First-principles data

Task: estimate the r2SCAN result for Sc2AuAlC (scandium gold aluminum carbide) (P4/mmm).
Answer: Re(ε) at 633 nm -1.2 and dielectric loss factor ε″ at 633 nm wavelength 13

Q: What does r2SCAN give for ScMgIrZn intermetallic (F-43m)?
A: The Re(ε) at 633 nm is -3.1 and the dielectric loss factor ε″ at 633 nm wavelength is 8.8.

Task: estimate the r2SCAN result for RuPt2Al3 intermetallic (P4/mmm).
Answer: Re(ε) at 633 nm -5.8 and dielectric loss factor ε″ at 633 nm wavelength 16

Q: What does r2SCAN give for Mg2Ga5Al (Pbam)?
A: The Re(ε) at 633 nm is -46 and the dielectric loss factor ε″ at 633 nm wavelength is 21.

Task: estimate the r2SCAN result for CaAg4Ga2 intermetallic (R-3m).
Answer: Re(ε) at 633 nm -19 and dielectric loss factor ε″ at 633 nm wavelength 8.8

Q: What does r2SCAN give for Hf3Rh2CuGaAl2 (Amm2)?
A: The Re(ε) at 633 nm is 1.5 and the dielectric loss factor ε″ at 633 nm wavelength is 24.

Q: What does r2SCAN give for LaRh2GaGe (I4mm)?
A: The Re(ε) at 633 nm is 0.73 and the dielectric loss factor ε″ at 633 nm wavelength is 15.

Task: estimate the r2SCAN result for AgZnGa6 intermetallic (C2/m).
Answer: Re(ε) at 633 nm -32 and dielectric loss factor ε″ at 633 nm wavelength 32

Q: What does r2SCAN give for TiMnGa intermetallic (P63/mmc)?
A: The Re(ε) at 633 nm is 1.1 and the dielectric loss factor ε″ at 633 nm wavelength is 23.

Task: estimate the r2SCAN result for CaLaPt2Zn4 (Amm2).
Answer: Re(ε) at 633 nm -4.9 and dielectric loss factor ε″ at 633 nm wavelength 18

Q: What does r2SCAN give for YAuZn (P-62m)?
A: The Re(ε) at 633 nm is 1.6 and the dielectric loss factor ε″ at 633 nm wavelength is 18.

Task: estimate the r²SCAN+rVV10 result for Sb8Se9 (R-3m).
Answer: Re(ε) at 633 nm 22 and dielectric loss factor ε″ at 633 nm wavelength 31

Q: What does r2SCAN give for TiVMoPt intermetallic (F-43m)?
A: The Re(ε) at 633 nm is 9.1 and the dielectric loss factor ε″ at 633 nm wavelength is 40.

Q: What does r2SCAN give for NbPd12Al3 intermetallic (P4/mmm)?
A: The Re(ε) at 633 nm is -3.3 and the dielectric loss factor ε″ at 633 nm wavelength is 37.

Task: estimate the r2SCAN result for ZrPdCuIn (F-43m).
Answer: Re(ε) at 633 nm -0.48 and dielectric loss factor ε″ at 633 nm wavelength 14

Q: What does r2SCAN give for NaSrPd4 intermetallic (F-43m)?
A: The Re(ε) at 633 nm is -7.5 and the dielectric loss factor ε″ at 633 nm wavelength is 17.

Q: What does r²SCAN+rVV10 give for HgSnSe (mercury tin selenide) (Cmme)?
A: The Re(ε) at 633 nm is 13 and the dielectric loss factor ε″ at 633 nm wavelength is 32.

Task: estimate the r2SCAN result for Y3Ir2PdIn3 (P-62m).
Answer: Re(ε) at 633 nm 1.4 and dielectric loss factor ε″ at 633 nm wavelength 14

Q: What does r2SCAN give for RhPt6Al intermetallic (P4/mmm)?
A: The Re(ε) at 633 nm is -11 and the dielectric loss factor ε″ at 633 nm wavelength is 27.

Task: estimate the r2SCAN result for TaNi6Ga intermetallic (P-6m2).
Answer: Re(ε) at 633 nm 0.32 and dielectric loss factor ε″ at 633 nm wavelength 33

Task: estimate the r2SCAN result for Ba2Rh2Sn intermetallic (C2/c).
Answer: Re(ε) at 633 nm -0.03 and dielectric loss factor ε″ at 633 nm wavelength 19

Q: What does r2SCAN give for MgZrTi (P4/nmm)?
A: The Re(ε) at 633 nm is -7.6 and the dielectric loss factor ε″ at 633 nm wavelength is 26.

Q: What does r2SCAN give for BaSrCa2Cu intermetallic (P4/mmm)?
A: The Re(ε) at 633 nm is -5.2 and the dielectric loss factor ε″ at 633 nm wavelength is 7.3.

Q: What does r2SCAN give for Sc3Hf2TiN6 (scandium hafnium titanium nitride) (C2/m)?
A: The Re(ε) at 633 nm is -4.6 and the dielectric loss factor ε″ at 633 nm wavelength is 2.2.

Q: What does r2SCAN give for LaCuSn intermetallic (F-43m)?
A: The Re(ε) at 633 nm is 6.6 and the dielectric loss factor ε″ at 633 nm wavelength is 17.

Q: What does r2SCAN give for La8Zn2Al intermetallic (C2/m)?
A: The Re(ε) at 633 nm is -12 and the dielectric loss factor ε″ at 633 nm wavelength is 26.

Task: estimate the r2SCAN result for Sr2MgCu4Ga3 (P-4m2).
Answer: Re(ε) at 633 nm -12 and dielectric loss factor ε″ at 633 nm wavelength 12

Task: estimate the r2SCAN result for Ca5Pt4Au intermetallic (P4/mmm).
Answer: Re(ε) at 633 nm -15 and dielectric loss factor ε″ at 633 nm wavelength 13

Q: What does r2SCAN give for DyHg2 intermetallic (P6/mmm)?
A: The Re(ε) at 633 nm is -3.4 and the dielectric loss factor ε″ at 633 nm wavelength is 19.

Q: What does r2SCAN give for BaAuAl2Ge (I4mm)?
A: The Re(ε) at 633 nm is 11 and the dielectric loss factor ε″ at 633 nm wavelength is 22.

Q: What does r2SCAN give for Ti4C2AsSe (P-6m2)?
A: The Re(ε) at 633 nm is 0.87 and the dielectric loss factor ε″ at 633 nm wavelength is 16.

Q: What does r2SCAN give for Ca2Ni2Ge3 (Cmcm)?
A: The Re(ε) at 633 nm is 2.9 and the dielectric loss factor ε″ at 633 nm wavelength is 12.